PBEsol gives the (11-20) surface of Rb2NaIrCl6 (P-3m1) (7.0 Å film) a calculated band gap of 2.15 eV.

BEEF-vdW predicts that Cr substituting for Mn in TiW2Mn (F-43m) (1 in 8) (remark: doubtful: it includes the strain energy of another functional's geometry) has a substitution energy of 0.25 eV.

optB88-vdW predicts that a neutral Pt interstitial in PtTiHfS6 (No. 156) (relative to the pure elements, supercell of 36 atoms) (remark: doubtful: it includes the strain energy of another functional's geometry) has a formation energy of 0.76 eV.

LDA predicts that I incorporated on the Te sublattice (site 3 of 4) in Mo3TiTe8 (No. 25) (1 out of 16) has a density of states within about 0.4 eV of the Fermi level of 0.380 states/eV per atom.

HSE06 gives a neutral Al vacancy (8-fold site) in Co2AgAl3 (P4/mmm) (24-atom cell, from the pure elements) (remark: doubtful: it includes the strain energy of another functional's geometry) a formation energy of 3.19 eV.

HSE06 predicts that the (100) surface of Ni3CoFe (No. 107) (3.7 Å thick) (remark: doubtful: the cells may be in different spin or electronic states, so their differences needn't come from the stated change) has a magnetic moment of 1.59 μB per atom.

LDA predicts that the (001) surface of ScNbGe (P4/nmm) (7.4 Å film) has a calculated band gap of 0.00 eV.

HISS predicts that a thin film exposing the (100) face of InZnAu4Sr (approximately 7 Å thick, with Ag on the outermost Au sites) has a calculated band gap of 0.00 eV.

PET-OMat-S+D3(BJ) (machine-learned potential) predicts that Zn2AgCu3Si2S8 (No. 1) has a transverse speed of sound in a polycrystal of 2.628 km/s and an elastic Debye temperature of 333.6 K.

r2SCAN predicts that Hf incorporated on the Sn sublattice in SnTi3 (No. 221) (1 out of 8) has a substitution energy of 1.52 eV.

PET-MAD-S 1.6 (machine-learned potential) gives CuAu4Pd3 (No. 12) a volume of 15.9 Å³ per atom.

HISS predicts that a neutral O vacancy (site 2 of 2) in AlIn2VO6 (No. 146) (calculated in a cell of 40 atoms) has a calculated widest gap near the Fermi level of 3.145 eV, a calculated gap between filled and empty levels of 3.145 eV, a net spin moment of the cell of 8 μB and a largest spin moment on one atom of 1.673 μB.